RhMnNi₂Se₈ (C2/m) by hybrid DFT (HSE06) (remark: not the ground state; doubtful: it includes the strain energy of another functional's geometry) => ΔE_f -0.41 eV/atom
La₃NTeSe (P2₁/m) by hybrid DFT (HSE06) (remark: doubtful: it includes the strain energy of another functional's geometry) => ΔE_f -1.78 eV/atom